Computed values

hexagonal Ir2RhSn3Th3 (#174) by DFT-r2SCAN → E_f -0.97 eV atom⁻¹
Th2AuSb3 (P-4m2) by DFT-PBE → E_f -0.72 eV atom⁻¹
tetragonal HfHg (#129), non-spin-polarized by DFT-r2SCAN → E_f -0.08 eV atom⁻¹
rhombohedral Ni5S8 (#166) by DFT-PBE → E_f -0.22 eV atom⁻¹
BaAuSi (P213) by DFT-r2SCAN → E_f -0.70 eV atom⁻¹
monoclinic Nb2PdSe6 (#12) by r2SCAN+rVV10 → E_f -0.80 eV atom⁻¹
CdS4Sc2 thiospinel by DFT-r2SCAN → E_f -1.82 eV atom⁻¹
monoclinic MoO8V2 (#8) by DFT-r2SCAN → E_f -2.30 eV atom⁻¹
hexagonal Al3BC (#194) by r2SCAN+rVV10 → E_f -0.19 eV atom⁻¹
tetragonal CaHfLiPd (#129) by DFT-PBEsol → E_f -0.36 eV atom⁻¹
tetragonal Au2Mg10Pd9 (#107) by DFT-r2SCAN → E_f -0.68 eV atom⁻¹
orthorhombic Cs2S2 (#71) by r2SCAN+rVV10 → E_f -1.15 eV atom⁻¹
hexagonal LuRbSe2 (#186) by r2SCAN+rVV10 → E_f -1.96 eV atom⁻¹